DFT results

Calculations on one triplet O2 molecule in amorphous ZrSiO4 (at one cell's lowest site, centred 2.43 Å from the nearest atom of the undisturbed glass, closest contact O to O 2.44 Å, at rest) with r²SCAN+rVV10 (remark: a learned potential made the glass; the search can miss sites where the gas takes an electron or reacts) yield a highest harmonic normal-mode frequency of the gas species with the glass network fixed of 1590 cm^-1, a 2nd highest harmonic vibrational wavenumber of the guest in the rigid glass of 240 cm^-1, an ω_harm of the guest (3rd highest mode, fixed host) of 200 cm^-1, a 4th highest harmonic frequency of the guest (host atoms fixed) of 170 cm^-1, a 5th highest harmonic frequency of the guest (host atoms fixed) of 120 cm^-1 and a 6th highest harmonic frequency of the guest (host atoms fixed) of 120 cm^-1.
With r²SCAN+rVV10, we obtain for one Ne atom in amorphous phase of GeSe₂ (static geometry at the minimum-energy site of one simulation cell, centre 3.58 Å from the closest atom of the guest-free glass, closest contact Ne···Se = 3.58 Å) (remark: a learned potential made the glass) a highest harmonic normal-mode frequency of the gas species with the glass network fixed of 50 cm^-1, a 2nd highest harmonic vibrational wavenumber of the guest in the rigid glass of 50 cm^-1 and an ω_harm of the guest (3rd highest mode, fixed host) of 40 cm^-1.
With r²SCAN+rVV10, we obtain for one N2 molecule in silicon-rich hydrogenated amorphous silicon nitride (SiN:H) with 13% H (modelled as Si52N56H16) (at one cell's bottleneck, in a ring of 6 Si and 3 N atoms, centred 1.44 Å from the nearest atom of the undisturbed glass, closest contact N to N 2.18 Å, at the transition state) (remark: the glass is a bond-switching model; for the intact gas, which may also react with the glass; the gas is partly an ion, which semilocal DFT favours) a highest harmonic normal-mode frequency of the gas species with the glass network fixed of 2160 cm^-1, a 2nd highest harmonic vibrational wavenumber of the guest in the rigid glass of 420 cm^-1, an ω_harm of the guest (3rd highest mode, fixed host) of 370 cm^-1, a 4th highest harmonic frequency of the guest (host atoms fixed) of 310 cm^-1 and a 5th highest harmonic frequency of the guest (host atoms fixed) of 260 cm^-1.